First-principles data

Task: estimate the PBE result for cristobalite-type GeO2 (001) (P4_12_12) (7.3 Å film).
Answer: mean distance to the nearest neighbour 1.727 Å, distance between the film's outermost nuclei 6.856 Å and shortest distance between two atoms 1.639 Å